Relaxed structures from a DFT study of these cases:
- a 2-atom Ta cluster on α-cristobalite SiO2(101) with 2.4 OSiMe3 and 2.4 OH per nm²
- a single Ta adatom on α-cristobalite SiO2(101) with 2.4 OSiMe3 and 2.4 OH per nm²
- a 3-atom Ta cluster on α-cristobalite SiO2(101) with 2.4 OSiMe3 and 2.4 OH per nm²
- a 4-atom Ta cluster on α-cristobalite SiO2(101) with 2.4 OSiMe3 and 2.4 OH per nm²
- a 5-atom Ta cluster on α-cristobalite SiO2(101) with 2.4 OSiMe3 and 2.4 OH per nm²
- a 6-atom Ta cluster on α-cristobalite SiO2(101) with 2.4 OSiMe3 and 2.4 OH per nm²

They can include metastable forms and reference structures, such as a clean host or a free molecule. Learned potentials proposed many of the starting structures, and made any amorphous part.

A slab (C12H48O64Si36Ta3, net moment 1 μB), relaxed in r2SCAN+rVV10 with the first 40 atoms held:
163
Lattice="12.8567 0 0 -2.0524 12.6918 0 0 0 30.6" pbc="T T F"
H 7.08 2.814 2
H 3.353 5.987 2
H -0.375 9.16 2
H 8.755 12.333 2
H 1.73 0.184 2.474
H 10.859 3.357 2.474
H 7.132 6.53 2.474
H 3.405 9.703 2.474
O 5.86 1.102 3.332
O 2.133 4.275 3.332
O 11.262 7.448 3.332
O 7.535 10.621 3.332
Si 6.589 2.542 3.355
Si 2.862 5.715 3.355
Si -0.866 8.888 3.355
Si 8.264 12.061 3.355
Si 2.254 0.294 3.843
O 9.266 0.518 3.774
Si 11.383 3.467 3.843
O 5.539 3.691 3.774
Si 7.656 6.64 3.843
O 1.812 6.864 3.774
Si 3.929 9.813 3.843
O 10.942 10.037 3.774
O 0 2.816 3.898
O 9.129 5.989 3.898
O 5.402 9.162 3.898
O 1.675 12.335 3.898
Si 5.232 0.017 4.345
O 2.383 1.84 4.29
Si 1.505 3.19 4.345
O 11.512 5.013 4.29
Si 10.634 6.363 4.345
O 7.785 8.186 4.29
Si 6.907 9.536 4.345
O 4.058 11.358 4.29
O 7.806 2.577 4.414
O 4.078 5.75 4.414
O 0.351 8.923 4.414
O 9.48 12.096 4.414
Si 9.095 1.72 4.829
Si 5.377 4.893 4.847
Si 1.648 8.069 4.836
O 10.405 2.668 4.866
O 6.68 5.851 4.866
O 2.956 9.017 4.866
Si 10.775 11.23 4.866
O -0.776 12.188 4.868
O 5.311 0.648 5.827
O 1.528 3.807 5.849
O 10.732 6.988 5.824
O 6.943 10.187 5.824
O 8.804 1.113 6.289
O 5.195 4.316 6.343
O 1.427 7.495 6.324
O 10.623 10.625 6.376
Si 4.84 0.363 7.341
Si 10.269 6.785 7.35
Si 1.087 3.551 7.387
O 5.857 8.458 7.438
Si 6.514 9.925 7.353
O 2.069 11.611 7.367
O 11.062 0.615 7.462
O 0.352 2.131 7.473
O 9.472 5.392 7.464
O 3.662 7.015 7.627
Si 9.61 1.287 7.672
Si 2.179 7.641 7.743
O 9.299 8.025 7.698
O 3.776 1.498 7.76
O 7.377 3.842 7.777
Si 5.883 4.445 7.801
Si -1.578 10.836 7.846
O 5.447 11.031 7.843
O 0.057 4.692 7.885
O -0.1 10.197 7.927
O 9.777 2.845 8.064
O 2.312 9.177 8.227
O -1.501 12.389 8.229
Si 12.419 0.986 8.285
Si 8.874 4.156 8.314
O 5.985 5.985 8.293
Si 5.097 7.33 8.307
O 7.801 10.065 8.321
O 6.099 0.456 8.356
O 2.374 3.611 8.372
O 11.534 6.847 8.351
Si 1.429 10.525 8.378
O 8.737 0.527 8.805
Si 3.638 2.703 8.82
O 4.971 3.62 8.845
O 1.3 6.837 8.825
Si 9.002 9.122 8.836
Si 5.343 12.305 8.835
Si -0.064 5.963 8.867
O 10.352 10.085 9.014
O 11.96 1.419 9.754
O 8.911 4.443 9.909
O 4.922 7.766 9.86
O 1.535 11.006 9.917
H 4.57 8.64 10.049
O 8.658 8.378 10.201
O 3.442 2.087 10.293
H 8.458 5.217 10.256
H 0.775 11.47 10.314
O -0.274 5.572 10.418
O 5.191 11.814 10.361
H 0.099 8.669 10.489
H 11.261 8.279 10.866
H 7.703 2.179 11.008
H -0.702 11.916 11.006
H 5.982 1.799 11.063
H 6.276 9.907 11.23
Ta 11.304 0.361 11.271
H 0.957 3.683 11.251
C -0.575 8.285 11.258
H 0.682 2.023 11.418
Ta 10.504 10.799 11.409
H 3.902 4.928 11.461
H 2.362 6.834 11.49
C 6.928 1.674 11.594
H 7.113 6.189 11.555
Si 3.109 2.599 11.822
Si -0.087 6.548 11.754
Si 8.177 8.395 11.813
Si 5.292 12.569 11.832
C 1.266 2.852 11.894
C 6.509 9.201 12.028
H 7.694 11.723 12.011
H 5.18 3.874 12.055
H 8.807 5.962 12.071
H 5.714 8.457 12.067
H -0.505 8.949 12.128
C 4.121 4.122 12.163
C 7.916 6.579 12.194
C 1.684 6.594 12.312
Ta 0.62 0.113 12.475
H 3.138 11.591 12.468
C 7.045 12.477 12.54
H 9.558 0.797 12.596
H 6.86 2.195 12.553
H 3.237 0.26 12.717
H 1.995 5.645 12.747
C 9.439 9.336 12.739
H 10.643 5.898 12.847
H 0.871 3.056 12.893
C 4.119 11.654 12.943
C 3.564 1.259 13.039
H 6.512 9.746 12.973
C 11.7 5.857 13.102
H 1.803 7.364 13.08
H 10.252 8.694 13.106
H 4.471 10.634 13.103
H 4.644 1.194 13.174
H 3.97 4.507 13.174
H 7.58 6.456 13.227
H 11.954 4.81 13.285
H -1.774 11.206 13.275
H 8.995 9.804 13.621
H 7.039 12.129 13.577
H 4.003 12.129 13.919
H 3.128 1.465 14.022
H -1.015 6.408 14.035

A slab (C12H48O64Si36Ta3, net moment 1 μB), relaxed in r2SCAN+rVV10 with the first 40 atoms held:
163
Lattice="12.8567 0 0 -2.0524 12.6918 0 0 0 30.6" pbc="T T F"
H 7.08 2.814 2
H 3.353 5.987 2
H -0.375 9.16 2
H 8.755 12.333 2
H 1.73 0.184 2.474
H 10.859 3.357 2.474
H 7.132 6.53 2.474
H 3.405 9.703 2.474
O 5.86 1.102 3.332
O 2.133 4.275 3.332
O 11.262 7.448 3.332
O 7.535 10.621 3.332
Si 6.589 2.542 3.355
Si 2.862 5.715 3.355
Si -0.866 8.888 3.355
Si 8.264 12.061 3.355
Si 2.254 0.294 3.843
O 9.266 0.518 3.774
Si 11.383 3.467 3.843
O 5.539 3.691 3.774
Si 7.656 6.64 3.843
O 1.812 6.864 3.774
Si 3.929 9.813 3.843
O 10.942 10.037 3.774
O 0 2.816 3.898
O 9.129 5.989 3.898
O 5.402 9.162 3.898
O 1.675 12.335 3.898
Si 5.232 0.017 4.345
O 2.383 1.84 4.29
Si 1.505 3.19 4.345
O 11.512 5.013 4.29
Si 10.634 6.363 4.345
O 7.785 8.186 4.29
Si 6.907 9.536 4.345
O 4.058 11.358 4.29
O 7.806 2.577 4.414
O 4.078 5.75 4.414
O 0.351 8.923 4.414
O 9.48 12.096 4.414
Si 9.105 1.723 4.841
Si 5.376 4.899 4.839
Si 1.646 8.069 4.847
Si 10.776 11.241 4.845
O 10.405 2.681 4.86
O 6.681 5.849 4.86
O 2.957 9.013 4.866
O -0.771 12.186 4.868
O 5.322 0.656 5.823
O 10.712 6.986 5.833
O 6.922 10.184 5.832
O 1.543 3.633 5.908
O 8.911 1.135 6.323
O 5.143 4.368 6.34
O 1.415 7.521 6.35
O 10.552 10.64 6.332
Si 4.952 0.223 7.33
Si 10.423 6.534 7.35
O 6.035 8.204 7.283
Si 6.6 9.712 7.339
O 2.219 11.457 7.28
O 9.941 4.996 7.382
Si 1.305 3.344 7.49
O 7.485 4.162 7.474
O 11.202 0.948 7.647
O 3.687 7.107 7.559
Si 5.932 4.447 7.745
O -0.071 10.222 7.669
Si 9.631 1.221 7.769
Si 2.184 7.634 7.767
Si -1.603 10.706 7.777
O 3.874 1.259 7.918
O 0.744 1.895 7.893
O 9.25 7.483 7.941
O 0.26 4.495 7.956
O 5.483 10.642 8.052
O 7.947 9.776 8.224
O 6.281 0.247 8.251
O 2.694 3.564 8.323
Si 8.88 4.165 8.284
O 11.739 6.722 8.265
Si 5.116 7.313 8.274
Si 1.389 10.518 8.305
O 2.215 9.128 8.374
O 9.334 2.646 8.473
O 5.813 5.883 8.481
O -1.687 12.151 8.493
O 8.911 0.107 8.694
O 5.301 3.339 8.721
Si 12.436 1.073 8.762
Si 3.878 2.579 8.837
Si 0.093 5.82 8.844
Si 9.097 8.826 8.825
O 10.485 9.679 8.808
Si 5.44 12.056 8.848
O 1.44 6.701 8.852
O 11.838 2.574 9.674
O 4.982 7.979 9.749
H 12.294 3.416 9.818
O 8.747 4.81 9.775
H 8.446 5.724 9.824
H 4.598 8.861 9.798
O 1.322 11.12 9.802
H 0.661 11.795 10.056
O 8.729 8.345 10.313
O 3.75 2.139 10.379
O -0.199 5.35 10.36
O 5.219 11.795 10.426
H 7.783 2.201 10.583
Ta 10.582 11.811 10.624
H 6.062 1.934 10.839
H 4.1 5.193 11.032
H 11.002 7.815 10.992
H -0.181 8.385 10.991
Ta 11.344 1.17 11.134
H 1.088 2.484 11.141
H 1.484 4.131 11.18
C 7.043 1.829 11.299
H 6.398 10.074 11.413
H 7.823 12.385 11.52
C -0.923 7.807 11.554
H 5.506 4.334 11.651
Si 7.434 0.078 11.76
Si 3.484 2.922 11.803
C 1.652 3.229 11.771
C 4.443 4.519 11.822
Si -0.287 6.093 11.851
H 2.114 6.667 11.898
Si 8.428 8.734 11.893
H 10.638 9.929 11.936
H 5.991 8.462 11.995
C 6.683 9.296 12.122
H 9.234 11.113 12.117
Ta 0.722 0.735 12.196
H 7.091 2.482 12.175
H 10.483 4.881 12.322
C 9.232 0.107 12.353
C 9.632 10.093 12.362
H 8.131 6.371 12.515
H -1.072 8.317 12.507
H 9.502 1.137 12.647
C 1.383 6.349 12.647
H 1.153 3.368 12.732
H 3.262 11.949 12.688
H 4.336 5.045 12.774
C 11.449 4.971 12.826
H 11.883 3.965 12.873
C 8.686 7.217 12.93
H 9.73 6.926 13.016
H 3.538 0.821 13.144
H 6.563 9.69 13.136
C 4.291 12.005 13.051
C 3.937 1.837 13.242
H 1.788 5.489 13.175
H 7.378 12.176 13.227
H 4.623 10.985 13.252
H 5.017 1.753 13.367
H 1.288 7.168 13.366
H 9.819 10.145 13.437
H 11.276 5.307 13.85
H 8.303 7.396 13.939
H 4.296 12.556 13.993
H 3.527 2.264 14.163

A slab (C12H48O64Si36Ta3, net moment 1 μB), relaxed in r2SCAN+rVV10 with the first 40 atoms held:
163
Lattice="12.8567 0 0 -2.0524 12.6918 0 0 0 30.6" pbc="T T F"
H 7.08 2.814 2
H 3.353 5.987 2
H -0.375 9.16 2
H 8.755 12.333 2
H 1.73 0.184 2.474
H 10.859 3.357 2.474
H 7.132 6.53 2.474
H 3.405 9.703 2.474
O 5.86 1.102 3.332
O 2.133 4.275 3.332
O 11.262 7.448 3.332
O 7.535 10.621 3.332
Si 6.589 2.542 3.355
Si 2.862 5.715 3.355
Si -0.866 8.888 3.355
Si 8.264 12.061 3.355
Si 2.254 0.294 3.843
O 9.266 0.518 3.774
Si 11.383 3.467 3.843
O 5.539 3.691 3.774
Si 7.656 6.64 3.843
O 1.812 6.864 3.774
Si 3.929 9.813 3.843
O 10.942 10.037 3.774
O 0 2.816 3.898
O 9.129 5.989 3.898
O 5.402 9.162 3.898
O 1.675 12.335 3.898
Si 5.232 0.017 4.345
O 2.383 1.84 4.29
Si 1.505 3.19 4.345
O 11.512 5.013 4.29
Si 10.634 6.363 4.345
O 7.785 8.186 4.29
Si 6.907 9.536 4.345
O 4.058 11.358 4.29
O 7.806 2.577 4.414
O 4.078 5.75 4.414
O 0.351 8.923 4.414
O 9.48 12.096 4.414
Si 9.106 1.722 4.839
Si 5.373 4.894 4.845
Si 1.649 8.073 4.835
Si 10.776 11.241 4.845
O 10.407 2.678 4.864
O 6.683 5.842 4.866
O 2.958 9.018 4.865
O -0.77 12.184 4.867
O 5.307 0.637 5.835
O 10.733 7.013 5.817
O 6.959 10.195 5.823
O 1.478 3.65 5.91
O 8.91 1.133 6.325
O 5.13 4.338 6.34
O 1.432 7.508 6.323
O 10.554 10.634 6.328
O 9.646 5.091 7.2
O 5.875 8.295 7.218
Si 4.849 0.27 7.339
Si 10.281 6.572 7.294
Si 6.524 9.768 7.313
O 2.082 11.515 7.294
Si 1.15 3.348 7.482
O 7.356 3.872 7.622
O 11.154 0.767 7.726
O 3.636 7.01 7.678
O -0.111 10.109 7.725
Si 9.623 1.215 7.77
O 3.805 1.38 7.849
O 0.632 1.857 7.784
Si 5.853 4.424 7.78
Si 2.143 7.605 7.765
O 9.131 7.593 7.79
Si -1.622 10.671 7.784
O 5.423 10.786 7.909
O 0.069 4.471 7.958
Si 8.815 4.157 8.227
O 6.123 0.281 8.338
O 11.514 6.634 8.325
Si 5.109 7.317 8.256
O 2.229 9.12 8.339
O 7.799 9.8 8.304
Si 1.355 10.486 8.312
O 9.566 2.738 8.364
O 2.496 3.594 8.369
O 5.931 5.934 8.356
O -1.611 12.122 8.491
O 8.745 0.288 8.762
Si 12.452 0.988 8.772
O 5.066 3.504 8.834
O 1.27 6.71 8.765
Si 8.999 8.844 8.798
O 10.379 9.71 8.805
Si 5.338 12.107 8.838
Si 3.701 2.634 8.858
Si -0.059 5.799 8.864
H 11.197 2.974 9.263
O 11.907 2.473 9.695
O 8.801 4.796 9.721
O 5.08 7.957 9.747
H 8.528 5.714 9.828
O 1.313 11.069 9.822
H 4.668 8.819 9.861
H 0.67 11.761 10.07
O 8.7 8.241 10.253
O 3.531 2.086 10.358
O -0.23 5.522 10.444
H 0.074 8.636 10.383
O 5.176 11.667 10.386
H 7.57 2.071 10.675
Ta 10.653 11.794 10.659
H 5.88 1.717 11.013
H 11.36 8.162 11.02
Ta 11.279 1.045 11.134
H 1.351 3.913 11.1
H 2.442 7.584 11.205
H 2.62 5.843 11.314
C -0.435 8.226 11.259
C 6.891 1.631 11.412
H 7.779 12.225 11.479
H 0.401 2.634 11.643
H 4.454 4.603 11.673
Si 0.251 6.548 11.671
H 6.396 9.739 11.653
C 2.113 6.7 11.756
Si 5.332 12.57 11.771
Si 3.118 2.513 11.887
C 1.381 3.18 11.914
Si 8.485 8.454 11.88
H 9.14 10.802 11.859
H 6.046 8.067 12.079
H -0.287 8.937 12.077
H 10.625 9.768 12.114
Ta 0.638 0.756 12.297
H 6.965 2.242 12.315
H 9.887 6.452 12.285
C 6.727 8.898 12.267
C 7.141 12.623 12.322
H 8.171 6.086 12.444
C 9.567 9.897 12.367
C 4.254 3.882 12.47
H 9.465 0.957 12.631
H 3.044 0.069 12.666
C 8.939 6.833 12.665
H 3.297 11.535 12.692
H 5.215 3.481 12.795
H 1.187 3.717 12.847
H 2.461 6.799 12.787
C 3.397 1.047 13.026
H 11.741 5.017 13.071
C 4.313 11.7 13.055
H 4.477 0.942 13.159
H 7.362 11.989 13.181
H 3.815 4.428 13.308
C -0.46 5.868 13.265
H 6.644 9.185 13.319
H 4.748 10.722 13.271
H 9.548 10.144 13.43
H -1.043 6.627 13.791
H 9.016 6.913 13.752
H 0.326 5.535 13.946
H 2.976 1.214 14.025
H 4.26 12.258 13.993

A slab (C12H48O64Si36Ta3, net moment 1 μB), relaxed in r2SCAN+rVV10 with the first 40 atoms held:
163
Lattice="12.8567 0 0 -2.0524 12.6918 0 0 0 30.6" pbc="T T F"
H 7.08 2.814 2
H 3.353 5.987 2
H -0.375 9.16 2
H 8.755 12.333 2
H 1.73 0.184 2.474
H 10.859 3.357 2.474
H 7.132 6.53 2.474
H 3.405 9.703 2.474
O 5.86 1.102 3.332
O 2.133 4.275 3.332
O 11.262 7.448 3.332
O 7.535 10.621 3.332
Si 6.589 2.542 3.355
Si 2.862 5.715 3.355
Si -0.866 8.888 3.355
Si 8.264 12.061 3.355
Si 2.254 0.294 3.843
O 9.266 0.518 3.774
Si 11.383 3.467 3.843
O 5.539 3.691 3.774
Si 7.656 6.64 3.843
O 1.812 6.864 3.774
Si 3.929 9.813 3.843
O 10.942 10.037 3.774
O 0 2.816 3.898
O 9.129 5.989 3.898
O 5.402 9.162 3.898
O 1.675 12.335 3.898
Si 5.232 0.017 4.345
O 2.383 1.84 4.29
Si 1.505 3.19 4.345
O 11.512 5.013 4.29
Si 10.634 6.363 4.345
O 7.785 8.186 4.29
Si 6.907 9.536 4.345
O 4.058 11.358 4.29
O 7.806 2.577 4.414
O 4.078 5.75 4.414
O 0.351 8.923 4.414
O 9.48 12.096 4.414
Si 9.095 1.72 4.83
Si 5.377 4.893 4.847
Si 1.648 8.069 4.836
O 10.405 2.668 4.866
O 6.68 5.85 4.866
O 2.957 9.017 4.866
Si 10.775 11.23 4.865
O -0.777 12.188 4.868
O 5.311 0.645 5.829
O 1.527 3.808 5.849
O 10.732 6.991 5.824
O 6.946 10.187 5.825
O 8.801 1.116 6.29
O 5.192 4.317 6.343
O 1.426 7.494 6.323
O 10.619 10.616 6.371
Si 4.831 0.348 7.338
Si 10.259 6.769 7.344
Si 6.506 9.907 7.348
O 2.057 11.597 7.346
Si 1.08 3.542 7.383
O 9.468 5.37 7.431
O 5.848 8.437 7.407
O 11.049 0.604 7.482
O 0.34 2.124 7.452
O 3.65 7.004 7.642
Si 9.597 1.278 7.68
Si 2.169 7.636 7.746
O 9.286 8.003 7.706
O 3.768 1.482 7.759
O 7.366 3.835 7.787
Si 5.873 4.438 7.806
Si -1.584 10.829 7.84
O 5.435 11.005 7.844
O 0.051 4.68 7.889
O -0.109 10.185 7.93
O 9.759 2.831 8.091
O 2.305 9.171 8.231
O -1.506 12.382 8.214
Si 12.418 0.982 8.28
Si 8.867 4.154 8.31
O 5.973 5.976 8.307
Si 5.092 7.327 8.302
O 7.785 10.038 8.329
O 6.084 0.429 8.361
O 2.362 3.592 8.374
O 11.516 6.825 8.357
Si 1.422 10.521 8.372
O 8.72 0.507 8.802
Si 3.628 2.686 8.819
O 4.958 3.607 8.842
O 1.282 6.835 8.822
Si 8.994 9.105 8.84
Si 5.33 12.28 8.836
Si -0.075 5.952 8.87
O 10.341 10.079 9.007
O 11.987 1.417 9.757
O 4.937 7.794 9.848
O 8.913 4.483 9.896
O 1.53 11.024 9.903
H 4.588 8.673 10.025
H 8.467 5.271 10.222
O 8.666 8.369 10.213
O 3.43 2.07 10.292
H 0.751 11.459 10.306
O -0.276 5.566 10.423
H 0.056 8.658 10.446
O 5.185 11.786 10.362
H 11.235 8.255 10.881
H -0.684 11.885 10.925
H 7.675 2.15 10.973
H 5.957 1.764 11.069
C -0.589 8.282 11.242
Ta 11.339 0.349 11.271
H 0.975 3.705 11.259
H 6.284 9.892 11.25
Ta 10.51 10.774 11.372
H 0.616 2.064 11.491
H 3.897 4.901 11.461
H 2.369 6.852 11.452
C 6.915 1.65 11.582
H 7.142 6.176 11.608
Si -0.075 6.555 11.749
Si 3.098 2.582 11.821
Si 8.193 8.392 11.83
Si 5.289 12.549 11.829
C 1.263 2.874 11.913
H 5.18 3.847 12.043
C 6.518 9.182 12.044
H 7.691 11.721 11.987
H 8.849 5.965 12.075
H 5.729 8.431 12.071
H -0.501 8.96 12.099
C 4.123 4.096 12.163
C 7.958 6.576 12.224
C 1.702 6.617 12.283
Ta 0.688 0.068 12.421
H 6.867 2.183 12.535
H 3.138 11.58 12.483
C 7.048 12.469 12.528
H 9.549 0.793 12.567
H 3.203 0.232 12.729
H 2.023 5.675 12.726
C 9.45 9.351 12.742
H 0.907 3.114 12.918
H 10.67 5.939 12.894
C 3.542 1.235 13.037
H 1.825 7.396 13.042
H 6.511 9.72 12.994
C 4.123 11.638 12.95
C 11.733 5.879 13.122
H 10.259 8.72 13.134
H 4.47 10.617 13.11
H 4.622 1.153 13.158
H 3.98 4.482 13.175
H 11.973 4.829 13.304
H 7.653 6.451 13.266
H -1.706 11.185 13.252
H 9.001 9.847 13.607
H 7.056 12.126 13.566
H 4.017 12.115 13.927
H 3.121 1.453 14.023
H -0.95 6.433 14.049

A slab (C12H48O64Si36Ta3, net moment 1 μB), relaxed in r2SCAN+rVV10 with the first 40 atoms held:
163
Lattice="12.8567 0 0 -2.0524 12.6918 0 0 0 30.6" pbc="T T F"
H 7.08 2.814 2
H 3.353 5.987 2
H -0.375 9.16 2
H 8.755 12.333 2
H 1.73 0.184 2.474
H 10.859 3.357 2.474
H 7.132 6.53 2.474
H 3.405 9.703 2.474
O 5.86 1.102 3.332
O 2.133 4.275 3.332
O 11.262 7.448 3.332
O 7.535 10.621 3.332
Si 6.589 2.542 3.355
Si 2.862 5.715 3.355
Si -0.866 8.888 3.355
Si 8.264 12.061 3.355
Si 2.254 0.294 3.843
O 9.266 0.518 3.774
Si 11.383 3.467 3.843
O 5.539 3.691 3.774
Si 7.656 6.64 3.843
O 1.812 6.864 3.774
Si 3.929 9.813 3.843
O 10.942 10.037 3.774
O 0 2.816 3.898
O 9.129 5.989 3.898
O 5.402 9.162 3.898
O 1.675 12.335 3.898
Si 5.232 0.017 4.345
O 2.383 1.84 4.29
Si 1.505 3.19 4.345
O 11.512 5.013 4.29
Si 10.634 6.363 4.345
O 7.785 8.186 4.29
Si 6.907 9.536 4.345
O 4.058 11.358 4.29
O 7.806 2.577 4.414
O 4.078 5.75 4.414
O 0.351 8.923 4.414
O 9.48 12.096 4.414
Si 9.104 1.726 4.832
Si 5.376 4.893 4.846
Si 1.647 8.062 4.843
O 10.413 2.671 4.868
O 6.682 5.845 4.865
O 2.952 9.018 4.868
Si 10.78 11.235 4.861
O -0.772 12.19 4.866
O 5.252 0.636 5.836
O 1.573 3.806 5.839
O 10.678 7.008 5.826
O 6.914 10.155 5.848
O 8.867 1.147 6.313
O 5.17 4.307 6.334
O 1.432 7.434 6.313
O 10.606 10.655 6.362
O 9.464 5.153 7.191
Si 4.744 0.288 7.325
O 0.428 1.942 7.266
Si 1.081 3.419 7.326
Si 10.164 6.609 7.301
O 5.696 8.329 7.259
Si 6.413 9.772 7.339
O 2.005 11.515 7.308
O 11.046 0.627 7.701
Si 9.567 1.249 7.758
O 3.685 1.391 7.819
O 7.303 3.773 7.811
Si 5.816 4.404 7.812
O -0.043 4.478 7.799
O 3.555 6.899 7.821
Si 2.071 7.524 7.793
O 9.081 7.685 7.815
Si -1.682 10.73 7.881
O 5.348 10.871 7.885
O -0.18 10.133 7.957
O 6.007 0.338 8.334
Si 12.514 0.961 8.301
O 9.669 2.769 8.303
Si 8.809 4.138 8.268
O 5.935 5.937 8.321
O 11.402 6.604 8.334
Si 5.042 7.292 8.327
O 2.177 9.067 8.258
Si 1.354 10.45 8.337
O 2.29 3.501 8.394
O 7.646 9.794 8.378
O -1.609 12.253 8.415
O 8.643 0.384 8.754
O 4.892 3.551 8.815
Si -0.181 5.731 8.811
O 1.135 6.675 8.794
O 10.226 9.846 8.84
Si 5.247 12.192 8.798
Si 3.569 2.621 8.867
Si 8.908 8.907 8.867
O 12.435 1.616 9.781
O 8.891 4.76 9.766
O 5.106 7.896 9.819
O 1.506 11.111 9.83
H 12.166 2.536 9.872
H 8.363 5.54 9.962
H 4.423 8.49 10.211
O -0.381 5.162 10.306
O 8.661 8.309 10.332
O 3.396 2.07 10.362
O 5.06 11.87 10.391
H 7.662 2.342 10.526
H -0.39 8.141 10.551
H 1.078 10.642 10.659
H 10.762 7.777 10.832
H 6.52 6.229 11.045
H 6.046 1.905 11.088
H 3.525 5.044 11.097
H 6.318 9.86 11.068
H 7.937 11.975 11.127
H 9.98 1.039 11.219
C 7.107 1.884 11.347
C -1.103 7.731 11.273
Ta 3.059 11.01 11.484
H 0.795 3.356 11.559
C 9.581 0.132 11.678
Si 7.717 0.154 11.653
H 5.009 4.303 11.679
Si -0.599 6.01 11.729
Si 7.92 8.141 11.812
Si 3.162 2.701 11.883
C 3.938 4.399 11.878
H 1.835 6.288 11.871
C 7.152 6.446 11.909
H 7.888 5.649 12.037
C 6.678 9.493 12.027
H 0.946 1.68 12.08
H -1.064 8.397 12.137
H 7.258 2.517 12.227
C 1.338 2.689 12.229
H 10.094 4.933 12.186
Ta 2.579 8.637 12.167
C 1.041 6.154 12.621
H 5.796 9.156 12.582
H 7.129 10.321 12.576
H 9.963 0.079 12.7
C 11.042 5.019 12.722
H 3.823 4.912 12.835
H 6.496 6.416 12.785
H 3.927 0.552 12.871
H 11.433 4.008 12.868
C 4.01 1.622 13.137
H 9.718 9.253 13.112
H 4.312 11.066 13.142
H 5.069 1.861 13.235
H 1.329 5.289 13.219
C 9.158 8.319 13.193
C 4.881 12.065 13.164
H 1.131 2.984 13.261
H 0.998 7.031 13.291
H 9.87 7.498 13.258
Ta 1.537 10.347 13.371
H 6.318 0.078 13.723
H 10.852 5.448 13.708
H 5.689 11.742 13.829
H 3.548 1.75 14.119
H 8.598 8.35 14.133

A slab (C12H48O64Si36Ta3, net moment 1 μB), relaxed in r2SCAN+rVV10 with the first 40 atoms held:
163
Lattice="12.8567 0 0 -2.0524 12.6918 0 0 0 30.6" pbc="T T F"
H 7.08 2.814 2
H 3.353 5.987 2
H -0.375 9.16 2
H 8.755 12.333 2
H 1.73 0.184 2.474
H 10.859 3.357 2.474
H 7.132 6.53 2.474
H 3.405 9.703 2.474
O 5.86 1.102 3.332
O 2.133 4.275 3.332
O 11.262 7.448 3.332
O 7.535 10.621 3.332
Si 6.589 2.542 3.355
Si 2.862 5.715 3.355
Si -0.866 8.888 3.355
Si 8.264 12.061 3.355
Si 2.254 0.294 3.843
O 9.266 0.518 3.774
Si 11.383 3.467 3.843
O 5.539 3.691 3.774
Si 7.656 6.64 3.843
O 1.812 6.864 3.774
Si 3.929 9.813 3.843
O 10.942 10.037 3.774
O 0 2.816 3.898
O 9.129 5.989 3.898
O 5.402 9.162 3.898
O 1.675 12.335 3.898
Si 5.232 0.017 4.345
O 2.383 1.84 4.29
Si 1.505 3.19 4.345
O 11.512 5.013 4.29
Si 10.634 6.363 4.345
O 7.785 8.186 4.29
Si 6.907 9.536 4.345
O 4.058 11.358 4.29
O 7.806 2.577 4.414
O 4.078 5.75 4.414
O 0.351 8.923 4.414
O 9.48 12.096 4.414
Si 9.106 1.721 4.831
Si 5.369 4.893 4.841
Si 1.652 8.07 4.837
O 10.407 2.679 4.867
O 6.682 5.837 4.867
O 2.957 9.02 4.864
Si 10.776 11.234 4.854
O -0.777 12.193 4.866
O 5.309 0.641 5.839
O 10.702 6.961 5.842
O 6.944 10.154 5.847
O 1.504 3.786 5.855
O 8.923 1.073 6.286
O 5.077 4.325 6.32
O 1.464 7.487 6.325
O 10.578 10.637 6.343
O 1.961 11.526 7.184
Si 4.77 0.256 7.312
Si 10.206 6.661 7.346
O 5.844 8.293 7.297
Si 1.08 3.495 7.387
O 9.495 5.217 7.389
Si 6.484 9.777 7.351
O 0.34 2.056 7.454
O 7.298 3.762 7.54
O 11.038 0.585 7.829
Si 9.549 1.211 7.761
O 3.702 1.361 7.801
Si 5.812 4.357 7.752
O 3.63 6.971 7.765
Si 2.158 7.625 7.775
O 9.13 7.784 7.754
O -0.146 10.078 7.823
Si -1.631 10.708 7.827
O 0.055 4.633 7.913
O 5.367 10.817 7.888
O 9.622 2.756 8.208
Si 8.726 4.084 8.235
O 5.941 5.867 8.342
Si 5.122 7.264 8.315
O 2.274 9.159 8.271
Si 1.356 10.49 8.273
O -1.509 12.251 8.318
O 5.962 0.209 8.406
Si 12.524 0.911 8.365
O 2.368 3.528 8.356
O 11.451 6.749 8.375
O 7.714 9.85 8.396
O 8.585 0.38 8.727
Si 3.602 2.598 8.843
O 4.97 3.466 8.797
O 1.225 6.825 8.804
Si -0.109 5.931 8.873
Si 8.978 8.951 8.864
O 10.298 9.892 8.863
Si 5.246 12.108 8.863
O 8.397 4.529 9.779
O 5.134 7.826 9.838
O 1.425 11.109 9.768
O 12.515 1.488 9.899
H 7.885 5.346 9.864
H 1.108 12.004 9.925
H 4.837 8.725 10.007
O 3.343 2.042 10.318
O 8.747 8.277 10.293
H 8.335 11.976 10.28
O 5.224 11.703 10.424
O -0.221 5.563 10.462
Ta 11.944 3.48 10.75
H 12.336 1.028 10.755
H 1.17 8.484 10.835
H 9.29 1.762 11.006
H -0.572 8.347 11.037
H 7.479 1.862 11.074
H 2.485 4.898 11.058
H 2.971 6.575 11.297
H 8.096 10.583 11.334
C 8.006 11.666 11.274
H 5.944 3.262 11.359
H 9.963 5.722 11.47
C 0.391 8.11 11.499
C 8.354 1.45 11.582
Si 6.281 12.267 11.611
H 5.298 0.073 11.668
C 2.367 5.764 11.712
Si 0.573 6.271 11.831
Si 3.831 2.084 11.914
Ta 9.762 3.648 11.869
Si 8.787 7.937 11.915
H 4.737 4.395 11.954
H 10.573 9.659 12.016
H 8.678 12.117 12.014
C 5.149 3.394 12.095
H 8.214 5.586 12.08
H 6.357 7.536 12.088
C 9.168 6.122 12.191
H 1.637 12.334 12.242
C 4.481 0.392 12.318
H 0.45 8.681 12.429
H 1.688 3.201 12.544
H 6.735 9.209 12.497
H 8.398 1.81 12.622
C 7.076 8.18 12.599
H 2.775 5.503 12.69
C 10.034 9.051 12.744
C 2.346 2.427 12.973
H 1.734 1.526 13.084
Ta 11.84 3.175 13.145
H 5.601 3.351 13.09
H 9.496 5.989 13.227
H 5.204 10.646 13.164
C 5.648 11.639 13.244
H 10.771 8.482 13.312
H 4.837 0.369 13.351
H 11.663 5.324 13.39
H 9.538 9.737 13.435
C -0.199 5.876 13.479
H 7.062 7.932 13.664
H 4.89 12.306 13.656
H 2.645 2.753 13.974
H 6.469 11.589 13.963
H 0.497 5.273 14.073
H -0.444 6.77 14.068
